DFT results

Q: What does HSE06 give for Pt3CuAl2(110) surface in P4/mmm, No. 123 (4.0 Å thin film) (remark: doubtful)?
A: The average DOS within approximately ±0.2 eV of the Fermi level is 0.272 states/eV per atom.

Q: What does r2SCAN give for Pt5Al(10-10) surface in P-62m, No. 189 (16.6 Å thin film)?
A: The average DOS within approximately ±0.2 eV of the Fermi level is 0.975 states/eV per atom.